crystal, space group, system, method, N(E) within ~0.2 eV of E_F [states/eV per atom], energy difference ΔE with respect to the unstrained lattice [meV atom⁻¹], avg. in-plane stress (+ = tension) [GPa]
hexagonal AsC2Hf4Se, "P-6m2, hexagonal", "(0001) biaxial strain, ε = -0.75%", PBEsol, 0.298, 1.738, -2.371